[DFT (r2SCAN)] KCdBiCl6 (P312): electron effective mass m* = 1.16 m_0
[DFT (r2SCAN)] cesium copper bromide (Cs4CuBr3) (Cmmm, #65): electron effective mass m* = 0.64 m_0
[DFT (r2SCAN)] scandium titanium oxide (Sc4TiO8) (C2/m, #12) (remark: doubtful): electron effective mass m* = 4.42 m_0
[DFT (PBEsol)] ordered AgIn0.5Al0.5Te2 (I-4, #82): electron effective mass m* = 0.06 m_0
[MGGAC] rubidium barium antimonide (RbBaSb) (F-43m, #216): electron effective mass m* = 1.07 m_0
[DFT (PBEsol)] SrCd2Br5Cl (Cm, #8): electron effective mass m* = 0.37 m_0
[r²SCAN-L] ordered Cd0.5Hg0.5S0.875Se0.125 (P3m1, #156) (remark: doubtful: the gap is so narrow that the bands may be inverted): electron effective mass m* = 0.05 m_0
[MS-B86bl] NaMgCuSe2 (P2/c): electron effective mass m* = 0.36 m_0
[DFT (r2SCAN)] Li-Nb-Ir-Tl compound LiNbIrTl (F-43m, #216): electron effective mass m* = 0.38 m_0
[DFT (r2SCAN)] lanthanum bismuth aluminum oxide (LaBiAl2O6) (Imm2, #44): electron effective mass m* = 0.39 m_0
[DFT (r2SCAN)] lithium mercury gallium telluride (LiHg2GaTe4) (I-42m, #121): electron effective mass m* = 0.09 m_0
[DFT (r2SCAN)] CsPdO6Br (P312): electron effective mass m* = 1.61 m_0
[DFT (r2SCAN)] Mg3ZnSn2O8 (R-3m): electron effective mass m* = 0.28 m_0
[DFT (r2SCAN)] Ca3Zn3Bi2SbH3 (R3, #146): electron effective mass m* = 0.23 m_0
[r²SCAN+D3(BJ)] ScBiSb2Se2Te4 (Pm): electron effective mass m* = 0.28 m_0
[DFT (PBEsol)] scandium gallium nitride (Sc4Ga3N7) (R3m, #160): electron effective mass m* = 0.39 m_0
[TASK] In5AlP3As3 (P3m1, #156): electron effective mass m* = 0.10 m_0
[r²SCAN+rVV10] zirconium lead oxide (ZrPbO4) (I4_1md, #109): electron effective mass m* = 0.29 m_0
[hybrid DFT (HSE06)] Zn4SSe2Te (R3m): electron effective mass m* = 0.15 m_0
[DFT (PBEsol)] rubidium scandium fluoride (RbSc2F7) (Cmmm, #65): electron effective mass m* = 2.37 m_0
[TASK] scandium gallium aluminum nitride (Sc3GaAl2N6) (P-3m1, #164): electron effective mass m* = 0.43 m_0
[DFT (PBEsol)] titanium orthosilicate (F-43m, #216): electron effective mass m* = 3.57 m_0
[hybrid DFT (HSE06)] ordered Ga0.4Al0.2In0.4Sb (R3m, #160): electron effective mass m* = 0.04 m_0
[DFT (PBEsol)] Sr3TaN3 (Cmcm): electron effective mass m* = 0.73 m_0
[r²SCAN+D3(BJ)-ATM] Ca2MgB2O6 (C2/m): electron effective mass m* = 0.94 m_0
[DFT (r2SCAN)] lithium copper titanium sulfide (Li2Cu2TiS4) (I-42m, #121): electron effective mass m* = 1.83 m_0
[DFT (r2SCAN)] Ag2MgSiTe4 (I-42m): electron effective mass m* = 0.15 m_0
[TASK] Cs2PbBr3I (I4mm, #107): electron effective mass m* = 0.29 m_0
[DFT (PBEsol)] MgCdZn2S4 (Amm2): electron effective mass m* = 0.17 m_0
[WC] lithium azide (R-3m, #166): electron effective mass m* = 1.66 m_0
[HISS] YCd2PO6 (R-3): electron effective mass m* = 0.38 m_0
[r²SCAN+D4] Sr2SI2 (P-3m1, #164): electron effective mass m* = 0.60 m_0